Calculated properties

- low-density amorphous structure of InGaZnO4 at 5.24 grams per cubic centimetre, O atom (bonded to 1 In and 3 Zn; 2.96 Å from the defect) at interstitial H (charge +1; as a hydroxyl; nearest metals Ga at 2.4 Å, Zn at 2.7 Å, Zn at 2.9 Å, Zn at 2.9 Å and Ga at 3.1 Å): r²SCAN (remark: not checked against measurements; a learned potential made the glass; without the cell's charged background, about 0.2 eV higher per unit of positive charge; with the core hole its sign may differ) initial-state O 1s binding-energy shift (relative to its element's mean in the defect-free film) 0.10 eV, initial-state O 1s binding-energy shift (relative to the same atom without the defect) 0.08 eV